{"formula": "amorphous In-Ga-Zn oxide (In:Ga:Zn = 1:3:6)", "case": "O atom (bonded to 1 Ga and 3 Zn; 3.04 Å from the defect) at an O vacancy holding one H (charge -1; as H on metal; the missing O was bonded to 2 Ga and 2 Zn; nearest metals Ga at 1.8 Å, Ga at 2.2 Å, Zn at 2.4 Å, Zn at 2.6 Å and Zn at 2.9 Å)", "xc": "HSE06 on r2SCAN geometries", "remark": "such values missed their lab check; a learned potential made the glass; metals trap two of the electrons, and in HSE06 such forms are almost never as stable as charge +1", "oxygen-17 quadrupolar coupling C_Q [MHz]": -2.71}
{"formula": "amorphous indium-zinc oxide (1:2 In:Zn)", "case": "O atom (bonded to 1 In and 3 Zn; 3.20 Å from the defect) at an O vacancy holding one H (charge -1; as H on metal; the missing O was bonded to 1 In and 2 Zn; nearest metals Zn at 1.8 Å, Zn at 2.0 Å, In at 2.2 Å, In at 3.2 Å and Zn at 3.3 Å)", "xc": "LAK on r2SCAN geometries", "remark": "such values missed their lab check; a learned potential made the glass; it may ionize in a larger cell; metals trap two of the electrons, and in HSE06 such forms are almost never as stable as charge +1", "oxygen-17 quadrupolar coupling C_Q [MHz]": -1.39}
{"formula": "a-InGaZnO4 (cooling rate 3 K/ps)", "case": "O atom (bonded to 2 Ga and 1 Zn; 2.97 Å from the defect) at an O vacancy holding two H (charge 0; as two H on metals; the missing O was bonded to 2 In and 1 Ga; nearest metals Ga at 1.9 Å, In at 2.0 Å, In at 2.5 Å, Zn at 3.1 Å and Ga at 3.4 Å)", "xc": "LAK on r2SCAN geometries", "remark": "such values missed their lab check; a learned potential made the glass", "oxygen-17 quadrupolar coupling C_Q [MHz]": 4.65}
{"formula": "amorphous In-Ga-Zn oxide (In:Ga:Zn = 1:2:1)", "case": "O atom (bonded to 1 In and 2 Zn; 2.78 Å from the defect) at an O vacancy holding one H (charge +1; as H on metal; the missing O was bonded to 1 Ga and 3 Zn; nearest metals Zn at 1.7 Å, Zn at 1.9 Å, Zn at 2.1 Å, Ga at 2.7 Å and In at 3.5 Å)", "xc": "LAK on r2SCAN geometries", "remark": "such values missed their lab check; a learned potential made the glass", "oxygen-17 quadrupolar coupling C_Q [MHz]": 4.55}
{"formula": "Ga2O3 with an amorphous structure", "case": "O atom (bonded to 3 Ga; 3.52 Å from the defect) at an O vacancy (charge +2; the missing O was bonded to 3 Ga; nearest metals Ga at 1.8 Å, Ga at 2.2 Å, Ga at 2.4 Å, Ga at 2.4 Å and Ga at 3.2 Å)", "xc": "DFT-r2SCAN", "remark": "such values missed their lab check; a learned potential made the glass; includes a lasting rearrangement of the glass", "oxygen-17 quadrupolar coupling C_Q [MHz]": 5.75, "ηQ": 0.80}
{"formula": "amorphous indium-gallium oxide (2:1 In:Ga)", "case": "O atom (bonded to 2 In and 2 Ga; 3.70 Å from the defect) at interstitial H (charge +1; as a hydroxyl; nearest metals Ga at 2.4 Å, In at 2.7 Å, Ga at 2.8 Å, Ga at 3.0 Å and In at 3.2 Å)", "xc": "HSE06 on r2SCAN geometries", "remark": "such values missed their lab check; a learned potential made the glass", "oxygen-17 quadrupolar coupling C_Q [MHz]": -2.05}
{"formula": "non-crystalline In–Ga–Zn oxide with [In]:[Ga]:[Zn] = 1:4:1", "case": "O atom (bonded to 1 In, 1 Ga and 1 Zn; 3.36 Å from the defect) at an O vacancy (charge 0; the missing O was bonded to 1 In and 2 Ga; nearest metals In at 1.1 Å, Ga at 1.5 Å, Ga at 3.2 Å, Ga at 3.3 Å and Ga at 3.4 Å)", "xc": "HSE06 on r2SCAN geometries", "remark": "such values missed their lab check; a learned potential made the glass; includes a lasting rearrangement of the glass", "oxygen-17 quadrupolar coupling C_Q [MHz]": 4.00}
{"formula": "amorphous In-Ga-Zn oxide (In:Ga:Zn = 3:1:2)", "case": "O atom (bonded to 2 In and 2 Ga at 1.88 to 2.58 Å), defect-free, quenched sample 7", "xc": "DFT-r2SCAN", "remark": "such values missed their lab check; a learned potential made the glass", "oxygen-17 quadrupolar coupling C_Q [MHz]": 3.67, "ηQ": 0.38}